Calculated properties

- FeIr2Rh (I-4m2, tetragonal): hybrid DFT (HSE06) C13 209.2 GPa, C33 495.3 GPa, C44 198.9 GPa, maximum site-projected spin moment 3.613 Bohr magnetons, Voigt-Reuss-Hill Poisson ratio ν_VRH 0.276, polycrystalline longitudinal sound velocity 5.512 km/s
- InGa2N2As (P3m1, trigonal), at 10 GPa: PET-OMat-S (machine-learned potential) (remark: without LO-TO splitting) highest optical phonon frequency at Γ 657 1/cm
- Cd4Hg3S6Se (R3m, rhombohedral), at 2 GPa: PET-MAD-S 1.6+D3(BJ) (machine-learned potential) mean atomic volume 25.0 Å³/atom
- BaCa3SbTe2Cl (Immm, orthorhombic): hybrid DFT (HSE06) mean nearest-neighbour (NN) distance of calcium for a coordination number of 6 3.252 angstrom
- Na2TlNbO4 (I-42m), -3% biaxial strain in the (001) plane: DFT (PBEsol) minimum optical phonon frequency ω_min at the Γ point (imaginary modes negative) 42.29 1/cm, mean electronic dielectric constant ε∞ 3.884, direction-averaged n(0) 1.971, Δn (ne − no) -0.105
- Ba2RuRhPb2 (P-4m2, tetragonal): DFT (PBEsol) bulk modulus B0 38 GPa
- BaMgC4 (Cmmm, orthorhombic): DFT (LDA) (remark: doubtful: it includes the strain energy of another functional's geometry) E_form 0.51 eV atom⁻¹
- ScGaN2 (P2/m), +2.4% biaxial strain in the (100) plane: DFT (r2SCAN) mean atomic volume 10.8 Å³/atom